Calculated properties

Compound	Space group	System	Theory	Remark	Result
MnNi7	Fm-3m	-2.25% biaxial strain in the (001) plane	MACE-MPA-0 (machine-learned potential)	-	atomic volume 10.9 A^3/atom
CsSnF2Br	Cm	-	DFT-PBEsol	without LO-TO splitting	highest optical phonon frequency at Γ 388 cm^-1